Simulation summary

* 8H-SiC in P63mc: r²SCANh formation energy -0.32 eV atom⁻¹; vs experimental value: SiC (3C, F-43m): formation enthalpy = -62.7 kJ/mol (298 K)
* rhombohedral Li₂NiAlCrO₅ in R3m: r²SCAN+U formation energy -2.36 eV atom⁻¹